DFT results

Formula, Symmetry, Method, Remark, Result
Sc5Zn2Sb, I4/mcm, r²SCAN, -, nearest neighbours (Sc–Zn) 2.80 Å; nearest neighbours (Sc–Sb) 3.01 Å
MnNi₁₅Ge₄, #123, r²SCAN, -, states at the Fermi level 0.56 per eV per atom
BaMgIrAl₂, #123, r²SCAN, -, "electrons per atom (filled shells, Ba 5p) 5.9; band centre from the Fermi level (filled shells, Ba 5p) -14.11 eV; electrons per atom (filled shells, Ir 5d) 8.4; band centre from the Fermi level (filled shells, Ir 5d) -3.50 eV; electrons per atom (filled shells, Al 3p) 2.5; band centre from the Fermi level (filled shells, Al 3p) -2.85 eV"
YMgCuAu, F-43m, r²SCAN, -, states at the Fermi level 0.55 per eV per atom
ScHfFeCo, #216, r2SCAN + SOC, -, magnetic anisotropy constant 3.72 MJ/m³; magnetic anisotropy energy 0.71 meV per magnetic atom
FeSb₄O₁₂, #1, r2SCAN+U, -, field gradient Vzz (Fe) 4.29 ×10²¹ V/m²; field gradient's asymmetry (Fe) 0.57
Ti₂I₃Br, #31, r2SCAN+U+rVV10, -, "sizes of spin moments (with spin-orbit coupling, Ti) 1.63 μB"
La₉ScMg₂, #123, r²SCAN, "metallic, and in good metals electrons carry most of the heat", bulk over shear modulus 1.46; longitudinal sound speed 3.12 km/s; transverse sound speed 1.86 km/s; mean sound speed 2.06 km/s; Debye temperature 190 K; minimum lattice thermal conductivity 0.36 W/(m K)